DFT results

Within Stillinger-Weber (force field), a two-dimensional crystal of MoSSe (in-plane uniaxial ε = +2%, ⊥ shortest lattice translation) is found to have an E(ε) − E(0) of 3.518 meV/atom and a σ$_{2D}$ (uniaxial, tensile positive) of 1.870 N/m.
Ti$_{2}$NbPt in Fm$\bar{3}$m was studied in r²SCAN, where its B$_{0}$ equals 182 GPa.
Within GGA-PBE, hexagonal tungsten mononitride in P$\bar{6}$m2 (under biaxial strain of -1.6% in the (0001) plane) is found to have a near-Fermi-level density of states (DOS, window half-width ≈ 0.2 eV) of 0.517 states/eV per atom, a Fermi-surface average of v$_{F}$ of 7.185 10⁵ m/s, an E(ε) − E(0) of 12.08 meV/atom and an avg. in-plane stress (+ = tension) of -11.65 GPa.
B2 MgLi in Pm-3m was studied in optB88-vdW, where its near-Fermi-level density of states (DOS, window half-width ≈ 0.2 eV) equals 0.414 states/eV per atom and its Fermi-surface average of v$_{F}$ equals 8.937 10⁵ m/s.
MnCo$_{6}$Ni$_{5}$ in P3m1 was studied in GGA-PBE, where its volume per atom equals 10.9 Å^3/atom.
Within PBE+D3(BJ), ordered MgBr$_{1.5}$I$_{0.5}$ in P3m1 (under uniaxial strain of +3% in the [11$\bar{2}$0] direction) is found to have a lattice parameter along the a axis of 3.909 Å, a cell length c of 12.70 Å, a volumetric mass density of 4.030 g/cm³, an avg. NN distance r$_{NN}$ of 2.701 Å, a shortest bond length from I to its first coordination sphere of 2.848 Å and a maximum first-shell bond length around iodine of 2.881 Å.
Within optB88-vdW, CrSeTe in P3m1 (shear strain of +1.5% between the [0001] and [11$\bar{2}$0] directions) is found to have a calculated bandgap energy of 0.00 eV.
Within PET-OMat-S (machine-learned potential), InAl$_{2}$N$_{3}$ in P3m1 (uniaxially strained by +3% along [11$\bar{2}$0], zero transverse strain) is found to have a min. optical phonon freq. at Γ (imag. as negative) of 113.7 cm^-1.